Calculated properties

tetragonal Zr2Ir (space group I4/mcm) by DFT (r2SCAN) -> volume 20.4 Å^3/atom